S substituting for I (next to 3 K, 2 Na and 1 Tl) in K2NaTlI4 (P2/m) (substituted fraction x = 1/16) was studied in PBEsol, where its total spin moment per cell equals 1 Bohr magnetons and its largest single-site spin moment (m_max) equals 0.287 Bohr magnetons.
Within PBEsol, Ca5GaGe2 (I4/mcm) is found to have a N(E) within ~0.4 eV of EF of 0.647 states/eV per atom.
MnFe2Ni3 (P4/nmm) was studied in SevenNet-0 (machine-learned potential) (remark: without LO-TO splitting), where its maximum zone-center phonon frequency (no LO-TO splitting) equals 275 cm⁻¹.
A neutral Ni-on-Mn antisite in MnNi2Zn (Fm-3m) (32-atom cell) was studied in r²SCAN, where its N(E) within ~0.4 eV of EF equals 0.402 states/eV per atom, its spin polarization near the Fermi level equals -18.28 %, its total spin moment per cell equals 36.37 Bohr magnetons and its largest single-site spin moment (m_max) equals 3.749 Bohr magnetons.
Bi substituting for Pb (site 4 of 4) in Pb4SnS3Se2 (Imm2) (substituted fraction x = 1/12) was studied in r²SCAN+SOC (remark: doubtful: it includes the strain energy of another functional's geometry), where its substitutional energy equals 0.9 eV.
Al substituting for B in AlB2-type YB2 (P6/mmm) (substituted fraction x = 1/16) was studied in PBEsol, where its N(E) within ~0.4 eV of EF equals 0.362 states/eV per atom.
MnHgSe2 (R-3m) was studied in r²SCAN, where its N(E) within ~0.2 eV of EF equals 0.114 states/eV per atom, its spin polarization near the Fermi level equals 92.97 % and its largest single-site spin moment (m_max) equals 3.382 Bohr magnetons.
Sc substituting for Ti (next to 3 In, 8 Pd and 3 Ti) in Ti2Pd3In (P-3m1) (1 in 12) was studied in LDA, where its N(E) within ~0.4 eV of EF equals 0.961 states/eV per atom.